Computed values

a switching path (energies and Berry phases in r2SCAN) predicts that BiSbAsF9 in C2 has an ideal switching field of 30.1 MV/cm.

a switching path (energies and Berry phases in r2SCAN) gives Na3YF6 in Pc an ideal switching field of 14.7 MV/cm.